crystal; space group; system; functional; result
InCu2Se2S(010) slab; Cc; 17.6 Å thick layer; DFT (PBEsol); surface energy 0.52 J/m²
ZrBaP2(11-20) slab; R-3m; 9.8 Å thick layer; vdW-DF-cx; work function 3.10 eV